slab model of the antipolar orthorhombic Pbca HfO2 (011) surface (free-standing, 8 cation layers), reference cell for hkl: 10.0 × 5.2 × 5.0 Å, adsorbate loading per face: 3 H2O per 72 Å² by r2SCAN+rVV10 (remark: not checked against measurements) → average bond distance in metal layer 1 counting inward from the surface (mean of top and bottom) 2.088 Å, average bond distance in metal layer 2 counting inward from the surface (mean of top and bottom) 2.133 Å, average bond distance in metal layer 3 counting inward from the surface (mean of top and bottom) 2.131 Å, average bond distance in metal layer 4 counting inward from the surface (mean of top and bottom) 2.133 Å
a free-standing (010) film of 6 cation layers cut from monoclinic (P21/c) Hf0.5Zr0.5O2, Hf and Zr in alternate planes, with 2 × (O added as a peroxide) on each face per 27 Å² cell by r2SCAN+rVV10 (remark: not checked against measurements) → average bond distance in metal layer 1 counting inward from the surface (mean of top and bottom) 2.175 Å, average bond distance in metal layer 2 counting inward from the surface (mean of top and bottom) 2.143 Å, average bond distance in metal layer 3 counting inward from the surface (mean of top and bottom) 2.128 Å